Simulation summary

reaction Ni(tmeda)Cl2* → NiCl2* + tmeda* on Al-terminated Ni2Al3(10-11), tmeda: tetramethylethylenediamine
functional: optB88-vdW//rev-vdW-DF2
remark: the same calculation in rev-vdW-DF2 missed its lab check; it probably has a faster way to split; no saddle, and the path may rise further
maximum energy along the proposed reaction path, relative to the adsorbed reactant: 0.36 eV
barrier along the proposed path, relative to the gas-phase reactant: -4.67 eV

reaction Co(tmeda)Cl* → CoCl* + tmeda* on Co(0001), tmeda: tetramethylethylenediamine
functional: harmonic transition-state theory on r2SCAN+rVV10//rev-vdW-DF2
remark: the same calculation in rev-vdW-DF2 missed its lab check on barriers; no saddle, and the path may rise further
common logarithm of the rate constant of the back reaction in s⁻¹ per site, at 300 °C and unit coverages: 8.3

TiSi2 (titanium disilicide) (Cmcm), Zr substituting for Si, the lowest of the inequivalent sites, rich limits set by the pure elements or spontaneous vacancies, ignoring other compounds
functional: PBEsol on r2SCAN geometries
remark: not checked against measurements
defect formation energy of dissolved Zr, Ti-rich chemical potentials, bulk Zr reference: 0.15 eV
defect formation energy of dissolved Zr, Si-rich chemical potentials, bulk Zr reference: 1.16 eV

CoSi2 (cobalt disilicide) (Fm-3m), interstitial F atom, most stable site, F next to 2 Si, host Co displaced off the lattice sites
functional: DFT-r2SCAN
d_min(F-Si): 1.87 angstrom
distance from F to the nearest ideal Co lattice site (vacant): 0.92 angstrom

MoCl5 + SiH2Cl2 → Mo(SiHCl2)Cl4 + HCl (silylation, gas phase)
functional: ωB97X-D3(BJ)
remark: an atom bridges the metal and another atom in the product
Mo-Si distance (new bond, first product): 2.49 angstrom
Mayer bond order of the new Mo-Si bond in the first product: 0.87
Hirshfeld atomic charge of molybdenum in product 1: 0.51 e

Ti2AlC (P6_3/mmc), interstitial F atom, most stable site, F next to 3 Al and 2 Ti
functional: DFT-r2SCAN
d_min(F-Al): 2.14 angstrom
d_min(F-Ti): 2.22 angstrom
separation of the fluorine atom from the closest ideal F-neighboring aluminum lattice site: 1.76 angstrom

amorphous In-Zn-O with In:Zn = 5:1, In atom (bonded to 5 O at 2.03 to 2.29 Å), defect-free, quenched sample 3
functional: LAK on r2SCAN geometries
remark: such values missed their lab check, which had only other elements; a learned potential made the glass
nuclear quadrupole interaction constant C_Q(¹¹⁵In): -404 MHz

ZnTe (zinc telluride) (F-43m), Ir substituting for Zn
functional: DFT-HSE06
zero-phonon line for hole capture in charge state -1: 1.33 eV
lattice relaxation energy for hole capture by the -1 charge state: 0.37 eV
mean phonon energy of the q → q + 1 hole-capture transition with q = -1: 14 meV
lower bound on the Huang–Rhys factor S for hole capture in charge state -1: 26.5
classical barrier ΔEb for non-radiative hole capture in the -1 charge state: 0.63 eV
emission maximum assuming radiative hole capture by a center of charge -1: 0.97 eV

interstitial H near the interface of ZrO2/SiO2 on Si(001), 1.6 Å into the amorphous ZrO2 from interface 3, the second interface of SiO2 with ZrO2, bonded to 1 O at charge +1, bonded to 2 Zr at charge -1
functional: HISS
remark: one site in one model; its depth differs with its charge; the same calculation in HSE06 missed its lab check
defect level (+1/-1) above EV of silicon: 0.88 eV

clean (111) surface of Al, reaction Br* + H* → HBr (ligand's removal by adsorbed hydrogen; following HBr → Br* + H*), 1.10 nm² cell
functional: RPBE//r2SCAN+rVV10
remark: not checked against measurements
activation barrier, largest rise from a minimum to a saddle: 1.02 eV
Ea,rev (from adsorbed products): 0.22 eV
overall energy barrier including desorption (largest rise from any state to a later one): 1.02 eV

C2 adsorbed on CHC-precovered Rh(111) with 3.0 CHC per nm², 1.01 nm² cell
functional: RPBE//rev-vdW-DF2
remark: the same calculation in rev-vdW-DF2 missed its lab check on clean surfaces
E_form using CH4 gas and H2 gas as references: 4.46 eV
change in adsorption energy relative to the clean surface (positive = weaker binding): 0.29 eV

HfZrO4 (Pc), Al on Zr's site next to W on Hf's site, polar orthorhombic phase, Hf and Zr in alternate (001) planes, charge +1
functional: DFT-r2SCAN
Bader charge on a single O atom at 3.9 Å from the defect centre, the lower of 2 distinct values there: -1.38 e
net Bader charge of one oxygen atom located 3.9 Å from the center of the defect, for the higher-valued of 2 kinds of site there: -1.26 e
Q_Hf (Bader, single atom at r = 5.3 Å from the defect centre): 2.66 e

otherwise clean GaN(10-10), reaction GaCl3(g) + NH2* → NH(GaCl2)* + HCl(g) (exchange with a surface group; the two bonds swap partners) at a surface Ga atom, a neighbouring N bears H, 1.32 nm² cell
functional: HSE06-D3(BJ)//r2SCAN+rVV10
remark: not checked against measurements
adsorption energy before reaction, E(adsorbed) − E(separated): -3.02 eV

amorphous In-Zn-O with In:Zn = 1:5, O atom (bonded to 4 Zn at 1.94 to 2.06 Å), defect-free, quenched sample 5
functional: LAK on r2SCAN geometries
remark: such values missed their lab check; a learned potential made the glass
NQCC C_Q for ¹⁷O: -3.04 MHz

rutile GeO2:Cl (P42/mnm) with Cl_O on 3.12% of O sites, 2.2×10²¹ cm⁻³, periodic array of neutral dopants, at the undoped r2SCAN lattice, no spin-orbit coupling
functional: LAK on r2SCAN geometries
remark: not checked against measurements
calculated host Eg without dopants: 2.866 eV

Ni (nickel) (Fm-3m), [010] step on the (100) surface, unreconstructed, one layer high, from the vicinal (501) surface with terraces 8.7 Å wide
functional: DFT-PBEsol
remark: the same calculation in r2SCAN+rVV10 missed its lab check
E_step per period along the step: 402 meV
ledge energy per unit length: 116.2 meV/Å

hexagonal lanthanum oxide, Hf substituting for La adjacent to Si substituting for La, in its lowest form at each charge
functional: DFT-r2SCAN
remark: not checked against measurements
lowest principal value of the defect elastic dipole, q = +2, Fermi energy at the valence-band maximum (expansion positive): -23.3 eV
middle of the three eigenvalues of the elastic dipole P, charge state q = +2, Fermi level pinned at the VBM, P > 0 for expansion: -18.8 eV
largest principal elastic dipole component, q = +2, Fermi level referenced to and set at the VBM (positive sign for lattice dilation): 3.5 eV

alpha-quartz silica, C substituting for O adjacent to an interstitial Li atom, net spin 2 μB at charge +1 and 1 μB at charge 0, in a metastable form at charge 0
functional: HISS
remark: the pair isn't bound at some charges; from an extrapolated curve; such barriers missed their lab check, and real ones can be far lower
classical e⁻ capture barrier (CCD curve crossing, q_initial = +1): 2.07 eV

interstitial In in amorphous W2C, relaxed from the largest voids, mean over sites
functional: RPBE on r2SCAN geometries
remark: not checked against measurements; a learned potential made the glass; an estimate, as the glass settled further at some sites
insertion energy relative to bulk In: 2.47 eV

the reaction Ta(CH3)3Cl2* → Ta(CH3)3Cl* + Cl* on Al-terminated Al3Ta(110) precovered with 3.6 CH3CH(CH2)CH3 per nm², 1.4 nm² cell
functional: harmonic transition-state theory on r2SCAN+rVV10//rev-vdW-DF2
remark: the same calculation in rev-vdW-DF2 missed its lab check on clean surfaces' barriers; the barrier may be too high, as the path starts above the reactants' lowest state; the saddle has no imaginary mode on a rigid slab; the layer rearranges into a higher form than its reference, and a lower one may exist; may be too fast, as any rise to the separated fragments isn't counted
200 °C forward rate constant, log10(k/s⁻¹): 2.9
300 °C forward rate constant, log10(k/s⁻¹): 4.7
400 °C forward rate constant, log10(k/s⁻¹): 6.0
log10 of the reactive sticking probability at 300 °C, assuming no blocking by the layer: -8.8

amorphous In-Ga-Zn oxide (In:Ga:Zn = 3:1:1), Ga atom (bonded to 5 O; to 4 O without the defect; 3.60 Å from the defect) at an O vacancy with one H 2.8 Å away (charge -1; as H on metal; the missing O was bonded to 3 In; the metals nearest to the vacant site are In at 1.6 Å, In at 1.8 Å, In at 2.3 Å, In at 3.2 Å and Ga at 3.6 Å)
functional: DFT-r2SCAN
remark: such values missed their lab check; a learned potential made the glass; it may ionize in a larger cell; metals trap two of the electrons, and in HSE06 such forms are almost never as stable as charge +1
⁷¹Ga quadrupole coupling C_Q (eQV_zz/h): -8.1 MHz
EFG asymmetry parameter η: 0.66

clean silicon (100) surface with p(2×2) dimer buckling, band of the antisymmetric N-C stretch of CH3 bonded to N (mixed with the rock of CH3 bonded to N; the 2nd highest in wavenumber of 3 such; one mode per cell) at the reacting site after the step HfCp(NMe2)3 → Hf(C5H5)(NMe2)2* + NMe2*, 1.2 nm² cell
functional: r2SCAN+rVV10
remark: the product may have lower forms
harmonic frequency ω: 1143 cm^-1

oxidation of the Ge-Ge bond of cluster-model germanium, GeH2(OH)-GeH3, by peracetic acid (PAA) with added HF in water, 3 further explicit waters, etchant at 1 mol/L, its parts already together, multistep oxidation
functional: LC-ωPBE-D3(BJ)/SMD//B3LYP-D4
remark: this method missed its lab check; ωB97M-V's barriers for Ge and SiGe are far above those from measured etch rates
ΔG‡ at 25 °C (maximum rise in G from the reactants or any prior minimum): 135.3 kJ/mol
decadic logarithm of the Eyring–Polanyi rate per bond in s⁻¹ at 25 °C with the pre-formed etchant complex at 1 mol dm⁻³: -10.9

amorphous multicomponent oxide with In, Ga and Zn cations in a mole ratio of 1:1:4, Zn atom (bonded to 4 O; 3.79 Å from the defect) at interstitial H (charge +1; as a hydroxyl; nearest metals Zn at 2.3 Å, Ga at 2.4 Å, Zn at 2.5 Å, Ga at 2.6 Å and Zn at 3.1 Å)
functional: HSE06 on r2SCAN geometries
remark: such values missed their lab check; a learned potential made the glass; includes a lasting rearrangement of the glass
electric quadrupole interaction constant C_Q(⁶⁷Zn): -20.8 MHz